r2SCAN meta-GGA predicts that the (10-10) Zr3Ir2RhAl3 surface in #189 (film thickness 6.1 Å) has an average nearest-neighbor distance ⟨d_NN⟩ of 2.576 angstrom, a separation of the film's two opposite outermost atomic planes of 4.617 angstrom and a shortest interatomic distance d_min of 2.475 angstrom.
GGA-PBEsol gives the (110) surface of TiTa2Te4 in C2/m (10.4 Å film) an average nearest-neighbor distance ⟨d_NN⟩ of 2.707 angstrom, a separation of the film's two opposite outermost atomic planes of 9.569 angstrom and a shortest interatomic distance d_min of 2.626 angstrom.
GGA-PBEsol gives the (001) KTcO3 surface in #11 (film thickness 13.0 Å) an average nearest-neighbor distance ⟨d_NN⟩ of 1.985 angstrom, a separation of the film's two opposite outermost atomic planes of 11.01 angstrom and a shortest interatomic distance d_min of 1.693 angstrom.